When the (101) surface of Rb3BN2 in I4/mmm is calculated with r2SCAN+rVV10, the VBM depth below vacuum is 0.98 eV. When Al$_{4}$CaTb in P-3m1 is calculated with BEEF-vdW, the E$_{f}$ is -0.41 eV atom⁻¹. When Ba5Pd3H2 in C2/m is calculated with r2SCAN, the V/N is 31.1 A^3/atom. We ran r2SCAN+rVV10 on NaAg2TaTe4 in I-42m and found that its E$_{f}$ is -0.39 eV atom⁻¹.